Simulation summary

orthorhombic gallium(II) oxide in Immm, (010) facet, 6.0 Å slab; SCAN+rVV10; ionisation energy 5.52 eV
rhombohedral ordered Ga<sub>0.5</sub>Al<sub>0.5</sub>P in R-3m, (11-20) facet, 5.8 Å slab; HISS+SOC; ionisation energy 5.56 eV
rhombohedral ordered ZnS<sub>0.25</sub>Se<sub>0.5</sub>Te<sub>0.25</sub> in R3m, (11-20) facet, 10.0 Å slab; vdW-DF3-opt2; ionisation energy 5.58 eV
SnSe2, sheet; HSE06@PBE; ionisation energy 6.48 eV
CaZnOS in P63mc, (11-20) surface, 9.3 Å film; HSEsol; ionisation energy 5.92 eV
orthorhombic Al<sub>2</sub>VO<sub>5</sub> in Cmcm, (001) facet, 14.3 Å slab; HSE; ionisation energy 7.43 eV
monoclinic dilanthanum triselenide in P2<sub>1</sub>/m, (110) facet, 11.3 Å slab; HSE; ionisation energy 6.03 eV
InAlAsSb in Pmn21, (110) surface, 11.2 Å film; GGA-PBEsol; ionisation energy 4.95 eV
rhombohedral Pb<sub>2</sub>CdSnTe<sub>4</sub> in R3m, (11-20) facet, 11.2 Å slab; vdW-DF-cx; ionisation energy 4.84 eV
monoclinic ordered Sc<sub>0.5</sub>Ga<sub>0.5</sub>N in C2/m, (010) facet, 7.7 Å slab; BEEF-vdW (remark: doubtful: the cell's symmetry or starting geometry may have kept it from a lower structure); ionisation energy 4.37 eV
monoclinic ordered YSc<sub>1.5</sub>Ga<sub>0.5</sub>N<sub>3</sub> in C2/m, (100) facet, 20.6 Å slab; rVV10; ionisation energy 3.32 eV
Al2O3 in C2/c, (010) surface, 8.6 Å film; HSE; ionisation energy 8.19 eV
monoclinic ordered Ga<sub>0.2</sub>Al<sub>0.8</sub>As<sub>0.4</sub>Sb<sub>0.6</sub> in Cm, (010) facet, 4.2 Å slab; r²SCAN; ionisation energy 5.53 eV
Cu2HfS2Se in C2/m, (001) surface, 19.9 Å film; r²SCAN+rVV10; ionisation energy 4.67 eV
tetragonal ordered Ba<sub>0.25</sub>Sr<sub>0.75</sub>S in P4/mmm, (110) facet, 12.2 Å slab; HISS; ionisation energy 5.27 eV
double perovskite Y<sub>2</sub>CoMnO<sub>6</sub>, (010) facet, 11.1 Å slab; HSE; ionisation energy 6.17 eV
orthorhombic yttrium indate, (100) facet, 8.7 Å slab; r²SCAN+rVV10; ionisation energy 6.04 eV
AgCdAlTe3 in Cm, (010) surface, 11.1 Å film; HISS+SOC; ionisation energy 5.85 eV
MgCdS2 in Pna21, (010) surface, 8.1 Å film; GGA-PBEsol; ionisation energy 6.41 eV
orthorhombic HgZn<sub>2</sub>S<sub>3</sub> in Imm2, (100) facet, 7.8 Å slab; LDA; ionisation energy 6.18 eV
tetragonal ordered ZnSn<sub>0.5</sub>Ge<sub>0.5</sub>As<sub>2</sub> in I-4, (100) facet, 14.4 Å slab; HSEsol; ionisation energy 5.40 eV
monoclinic In<sub>2</sub>Po<sub>5</sub> in C2/m, 2D sheet, 1-layer slab; rVV10; ionisation energy 4.78 eV
hexagonal MoSeTe in P6<sub>3</sub>mc, 2D sheet, 1-layer slab; r²SCAN (remark: doubtful); ionisation energy 5.70 eV
ScBiTe<sub>3</sub>, neutral scandium-site vacancy in a sheet, 35 atoms per supercell; HSE (remark: doubtful); ionisation energy 6.18 eV
monoclinic ordered W<sub>0.2</sub>Mo<sub>0.8</sub>S<sub>0.8</sub>Se<sub>1.2</sub> in Cm, 2D sheet, number of layers: 2; LDA (remark: doubtful); ionisation energy 5.67 eV
cadmium monoxide, (110) thin film, ~11 Å thick, outermost Cd replaced by Mg; HSE; ionisation energy 5.75 eV
orthorhombic Ag<sub>2</sub>S<sub>3</sub> in Fdd2, (100) facet, 15.0 Å slab; GGA-PBEsol; ionisation energy 5.28 eV
orthorhombic ordered Cd<sub>0.2</sub>Hg<sub>0.8</sub>Se<sub>0.6</sub>Te<sub>0.4</sub> in Imm2, (100) facet, 6.7 Å slab; LDA; ionisation energy 5.30 eV
orthorhombic CsK<sub>2</sub>CdF<sub>5</sub> in Immm, (100) facet, 8.7 Å slab; LDA; ionisation energy 6.11 eV
monoclinic AgCdGaTe<sub>3</sub> in Cm, (010) facet, 6.7 Å slab; GGA-PBEsol; ionisation energy 5.09 eV
orthorhombic zinc tin nitride in Pna2<sub>1</sub>, (100) facet, 8.8 Å slab; TASK; ionisation energy 4.90 eV
monoclinic indium orthoniobate, (010) facet, 11.6 Å slab; r²SCAN; ionisation energy 7.30 eV